DFT results

We ran DFT (r2SCAN) on Sr2Rh4AgSn3 (P-4m2, no. 115) and found that its imaginary part of the dielectric constant due to interband transitions at 3 eV is 9.6 and its imaginary part of the dielectric constant due to interband transitions at 5 eV is 4.1.
We ran DFT (r2SCAN) on Pd4Pt4Ag (I4/mmm) and found that its imaginary part of the dielectric constant due to interband transitions at 3 eV is 10 and its imaginary part of the dielectric constant due to interband transitions at 5 eV is 4.4.
When CuAu5 (P4/mmm, no. 123) is calculated with DFT (r2SCAN), the imaginary part of the dielectric constant due to interband transitions at 3 eV is 7.1 and the imaginary part of the dielectric constant due to interband transitions at 5 eV is 4.7.
When NiAuZn (I4mm) is calculated with DFT (r2SCAN), the imaginary part of the dielectric constant due to interband transitions at 3 eV is 12 and the imaginary part of the dielectric constant due to interband transitions at 5 eV is 7.9.